Simulation summary

Formula  Space group  Case  Functional  Remark  Result
NaMnTiI7  R3  -  DFT-PBE  -  atomic volume 56.0 Å^3/atom
Tc2TaSi  Cmcm, #63  -  DFT (r2SCAN)  -  magnetic moment 0.00 Bohr magnetons per atom
AlK3H6  P21/c, #14  -  DFT-PBE  -  atomic volume 15.6 Å^3/atom
GaMnY  Imma, #74  -  DFT (r2SCAN)  -  ρ 6.04 g/cm3; decomposition energy ΔE_d (compound minus competing phases) 65 meV per atom; atomisation energy per atom 3.85 eV atom⁻¹; total DOS at the Fermi energy 0.65 per eV per atom
Cu2NiSiO5  C2/m  -  r²SCAN+U  -  atomic volume 11.2 Å^3/atom
LiGdCu2F8  I422  -  DFT (r2SCAN)  the magnetic order is undecided  site magnetic moment (max.) 6.87 Bohr magnetons; μ_0M_s 0.41 T; min(E_non-FM) − E_FM -3 meV per magnetic atom
PtBaF6  R-3, #148  -  GW (G0W0 from HSE06)  -  calculated E_g 7.42 eV
Pd3PrO4  Pm-3n, #223  -  DFT-PBE  4f moments left out  magnetic moment 0.00 Bohr magnetons per atom
PtFe3H  Pm-3m, #221  -  DFT (r2SCAN)  -  magnetic moment 1.78 Bohr magnetons per atom
WTa3C3  R3m, #160  -  r²SCAN+rVV10  -  magnetic moment 0.00 Bohr magnetons per atom
PtNa2O2  Immm, #71  -  r²SCAN+rVV10  -  magnetic moment 0.00 Bohr magnetons per atom
Cs2NaSb  F-43m  -  r²SCAN+rVV10  -  formation energy per atom -0.53 eV atom⁻¹
ZrMgLa2O6  R-3, #148  -  DFT (r2SCAN)  -  ρ 6.16 g/cm3; decomposition energy ΔE_d (compound minus competing phases) 24 meV per atom; atomisation energy per atom 6.81 eV atom⁻¹
PtPd4BaAs3  Cmcm, #63  -  DFT (r2SCAN)  -  ρ 9.54 g/cm3; atomisation energy per atom 4.30 eV atom⁻¹; total DOS at the Fermi energy 0.346 per eV per atom
Al8Mn4Gd  I4/mmm, #139  -  DFT (r2SCAN)  the magnetic order is undecided  magnetic moment 0.29 Bohr magnetons per atom
NaNiF4  Cmc21  -  r²SCAN+U  -  site magnetic moment (max.) 0.91 Bohr magnetons; μ_0M_s 0.00 T; min(E_non-FM) − E_FM -26 meV per magnetic atom
CaSrSi  Pnma, #62  gap: HSE06, wavelength: 589, thickness: 500  r²SCAN with independent particles and HSE06's gap, where absorption reaches 1 per μm  -  absorption onset (α = 1 μm⁻¹) 0.90 eV
Fe4NiZnB4  Pmm2  -  DFT (r2SCAN)  -  site magnetic moment (max.) 2.16 Bohr magnetons; μ_0M_s 0.00 T; abs((N_↑ − N_↓)/(N_↑ + N_↓)) at E_F 0.0 %; min(E_non-FM) − E_FM -9 meV per magnetic atom
Ti2Cs2O5  C2/m, #12  -  DFT (r2SCAN)  -  formation energy per atom -2.90 eV atom⁻¹
SrN2H6Cl2  C2/m, #12  -  r²SCAN+rVV10  -  calculated E_g 5.41 eV
LuHTe  Pnma, #62  -  hybrid DFT (HSE06)  -  calculated E_g 1.02 eV
Pt3CdO6  Cmmm, #65  -  hybrid DFT (HSE06)  -  formation energy per atom -0.70 eV atom⁻¹
ScRbCl3  P63/mmc, #194  -  DFT-PBE  -  atomic volume 28.6 Å^3/atom
MoGaFe2O6  R3, #146  transition: Curie  r²SCAN+U fit to orders  -  mean-field Curie temperature from energy mapping 813 K; Weiss constant from a fit to ordered spin states -689 K; magnon bandwidth from energy mapping 199 meV; spin-wave stiffness D from energy mapping 278 meV Å²